compound, symmetry, system, functional, remark, E − E(most stable terrace site) [eV]
Ir, Fm-3m, "adsorbed atomic C on the (111) surface, unreconstructed, with the B step (close-packed, with a triangular microfacet), on the vicinal (332) surface with terraces 12.5 Å wide, one C per 8.1 Å of step, with C at the step, bonded to 1 Ir of the step's edge, 1 Ir of the terrace and 2 Ir of the step's foot", DFT-PBEsol, not checked against measurements, -0.19